trigonal TiCrSi3C5 in P3m1, +0.5% biaxial strain parallel to (0001) | DFT (PBEsol) | wavenumber of the lowest-lying optical phonon at the Brillouin zone centre (negative if imaginary) 83.78 cm^-1
hexagonal MoS3 in P63 | DFT (PBEsol) | wavenumber of the lowest-lying optical phonon at the Brillouin zone centre (negative if imaginary) -74.91 cm^-1
monoclinic MoNbSi4 in C2/m | SevenNet-l3i5 (machine-learned potential) | wavenumber of the lowest-lying optical phonon at the Brillouin zone centre (negative if imaginary) 161.2 cm^-1
rhombohedral Al2In2As3Sb in R3m | PET-OMat-S (machine-learned potential) | wavenumber of the lowest-lying optical phonon at the Brillouin zone centre (negative if imaginary) 30.73 cm^-1
γ′-Co4N, +1.6% biaxial strain parallel to (001) | SevenNet-l3i5 (machine-learned potential) | wavenumber of the lowest-lying optical phonon at the Brillouin zone centre (negative if imaginary) 84.06 cm^-1
CdO in I4/m | PET-OMat-S (machine-learned potential) | wavenumber of the lowest-lying optical phonon at the Brillouin zone centre (negative if imaginary) 38.24 cm^-1
Sr2Pd in Fm-3m | N12 | wavenumber of the lowest-lying optical phonon at the Brillouin zone centre (negative if imaginary) 96.77 cm^-1
tetragonal Au5LaF8 in I-4m2, cell parameters taken from LaAg5F8 | r2SCAN meta-GGA | wavenumber of the lowest-lying optical phonon at the Brillouin zone centre (negative if imaginary) -150.5 cm^-1
monoclinic GaInS3 in P21/m | DFT-LDA | wavenumber of the lowest-lying optical phonon at the Brillouin zone centre (negative if imaginary) 36.06 cm^-1
tetragonal CuCaPN in P4/nmm | HSE03 | wavenumber of the lowest-lying optical phonon at the Brillouin zone centre (negative if imaginary) 130.6 cm^-1
Al4PAs2Sb in R3m, at 3 GPa | r2SCAN meta-GGA | wavenumber of the lowest-lying optical phonon at the Brillouin zone centre (negative if imaginary) 50.44 cm^-1 | average lattice thermal conductivity at room temperature 36.26 W/mK | κph(300 K) perpendicular to the c axis 43.82 W/mK | isotropic average of the lattice thermal conductivity tensor at room temperature in the absence of isotopic disorder 36.63 W/mK
rhombohedral BiLaRa2O6 in R-3 | r2SCAN meta-GGA | wavenumber of the lowest-lying optical phonon at the Brillouin zone centre (negative if imaginary) 16.54 cm^-1 | average high-frequency dielectric constant 4.498 | long-wavelength index of refraction (isotropic average) 2.121 | birefringence (ne − no) -0.015